formula & symmetry & system & theory & remark & result \\
\hline
the reaction Al(CH3)2ClI* → Al(CH3)2I* + Cl* on Al/Cu-terminated η2-CuAl(001) (axes b < c < a) & - & - & rev-vdW-DF2 & - & Al-Cl distance in the transition state (breaking bond) 2.81 Å; magnitude of the transition state's imaginary frequency (rigid slab) 115 cm-1; net Bader charge on the adsorbate in the transition state -0.96 e; zero-point correction to the forward barrier -0.02 eV \\
a-In–Ga–Zn–O with cation ratio In:Ga:Zn = 10:1:1 & - & metal with a share of the trapped electrons at an O vacancy holding one H (charge -1; with two electrons trapped on metals) & LAK on r2SCAN geometries & such values missed their lab check, which had only other elements; a learned potential made the glass; most sites may ionize in a larger cell; some sites aren't minima in HSE06; some sites include a lasting rearrangement of the glass; most sites are probably less stable than at charge +1 & size of the quadrupole coupling C_Q of ¹¹⁵In (mean over the 20 sites where it's bonded to 4 O) 234 MHz \\
hydroxylated monoclinic ZrO2(-111), with 2.3 terminal OH, 2.3 bridging OH and 2.3 H2O per nm² & - & surface O atom (bonded to 3 Zr, and to Hf of the adsorbate; 1.7 Å below the adsorbate-free surface's top heavy atom) beside the adsorbed product of the step O-H* + Hf(NEtMe)4 → O-Hf(NEtMe)3* + HNEtMe, coverage 0.75 per nm² & PBEsol ΔSCF on r2SCAN+rVV10 geometries & its lab check passed, but had no case like this; the product may have lower forms & core-level O 1s binding energy (from the vacuum level of the adsorbate-free surface, calibrated to one measured line) 534.64 eV; core-level O 1s binding-energy shift (relative to the substrate's own line) -0.01 eV \\
a-InZnO (In:Zn = 1:5) & - & O atom (neighbours Zn at 1.94 Å (which has 3 O), Zn at 2.00 Å (4 O), Zn at 2.00 Å (4 O), Zn at 2.09 Å (4 O); 2.35 Å from the defect) at an O vacancy (charge +2; the missing O was bonded to 4 Zn; nearest metals Zn at 2.0 Å, Zn at 2.4 Å, Zn at 2.4 Å, Zn at 2.5 Å and Zn at 3.2 Å) & LAK with a full core hole on r2SCAN geometries & such values missed their lab check; a learned potential made the glass; includes a lasting rearrangement of the glass & shift of the onset of the O K-edge absorption (relative to the same atom without the defect) -0.07 eV; shift of the centroid of the O K-edge absorption (relative to the same atom without the defect) -0.34 eV \\
a-In–Ga–Zn–O with cation ratio In:Ga:Zn = 2:1:2 & - & O atom (bonded to 2 In and 2 Zn; 3.02 Å from the defect) at an O vacancy with one H 2.9 Å away (charge -1; as H on metal; the missing O was bonded to 2 Ga and 1 Zn; the metals nearest to the vacant site are In at 2.1 Å, In at 2.1 Å, Zn at 2.2 Å, Zn at 3.3 Å and Ga at 3.4 Å) & HSE06 on r2SCAN geometries & such values missed their lab check; a learned potential made the glass; it may ionize in a larger cell; metals trap two of the electrons, and in HSE06 such forms are almost never as stable as charge +1; includes a lasting rearrangement of the glass & quadrupole coupling C_Q of ¹⁷O -3.22 MHz \\
hydroxylated hexagonal La2O3(0001), with 10.0 OH per nm² & - & surface O atom (bonded to 3 La, and to Al of the adsorbate; 0.7 Å below the adsorbate-free surface's top heavy atom) beside the adsorbed product of the step O-H* + AlEt3 → O-AlEt2* + C2H6, coverage 0.83 per nm² & r2SCAN on r2SCAN+rVV10 geometries & one of several forms of this termination; the surface is metastable, as it has a lower form; the product may have lower forms & Bader charge of O (ground state) -1.52 e \\
interstitial O at the coincidence interface of tetragonal MoSi2(110) with β-Si3N4(0001) & - & 0.53 nm² of interface per solute atom, surface cell ratio 3:1, relative rotation 29.9°, residual Si3N4 strain 3.1% / 2.8% & RPBE & the same calculation in r2SCAN missed its lab check; an idealized interface, with no sites tried inside the Si3N4; the fracture surfaces are metastable; holds only for this coverage, as the guest rebuilds the face; includes a transfer of charge that parted faces wouldn't have & Rice-Wang change in the work of separation per solute atom (negative if embrittling) (solute on the Si3N4 fracture surface) 1.19 eV \\
bare (0001) surface of α-Al2O3 & - & ordered monolayer of the carboxylic acid C8H8O2 (R-COOH → RCOO* + H*, R = benzyl, H* on a surface anion), 2.56 molecules per square nanometre, with 1 in the computational cell & rev-vdW-DF2 & this kind of calculation missed its lab check & monolayer thickness (from the uncoated surface's top atom to the molecules', not counting H) 4.3 Å \\
α-cristobalite SiO2(101) surface with 4.9 single silanol groups per nm² & - & N atom (in C8H21N2Sn; bonded to 2 C and Sn; accepting an H bond from O; one of 2 alike) of the adsorbed product of the step O-H* + Sn(tBu)(NMe2)3 → O-Sn(tBu)(NMe2)2* + HNMe2, adsorbate coverage of 0.61 per nm² & r2SCAN ΔSCF on r2SCAN+rVV10 geometries & not checked against measurements; the product may have lower forms & core-level N 1s binding-energy shift (relative to N bonded to 2 C and Sn in gaseous Sn(tBu)(NMe2)3) 0.95 eV; initial-state part of the N 1s shift (relative to N bonded to 2 C and Sn in gaseous Sn(tBu)(NMe2)3) 1.70 eV; final-state (screening) part of the N 1s shift (relative to N bonded to 2 C and Sn in gaseous Sn(tBu)(NMe2)3) -0.75 eV \\
hydrogen-covered (100) face of Si0.5Ge0.5 (2×1 phase, one H bound to each dimer atom) & - & band of the symmetric N-C stretch of CH3 bonded to N (3 modes per cell) at the reacting site after the step Si-H* + Hf(NMe2)4 → Si-Hf(NMe2)3* + HNMe2, simulation cell of 1.2 nm² & PBEsol & one random arrangement of the alloy; the product may have lower forms & mean length of the stretching bonds 1.445 Å \\
gas-phase dissociative ionization e⁻ + LaCl2(OEt) → LaCl2 + OEt⁺ (rearranged) + 2 e⁻ & - & - & B2GP-PLYP-D3(BJ)//ωB97X-D3(BJ) & not checked against measurements & thermochemical threshold energy at 0 K 11.25 eV \\
monoclinic HfO2 & P21/c & hydrogen-yttrium pair (H_i–Y_Hf), ground-state configuration in each charge state & DD-r2SCAN & the pair may not be bound; not checked against measurements & relaxation volume (charge -2, Fermi level at the valence band top) 11.9 Å³; relaxation volume (charge -2, Fermi level at the conduction band bottom) 9.4 Å³; slope of the formation energy with tensile biaxial strain in the (001) plane (charge -2, Fermi level at the valence band top) -194 meV/%; slope of the formation energy with tensile strain under uniaxial stress along [100] (charge -2, Fermi level at the valence band top) -145 meV/% \\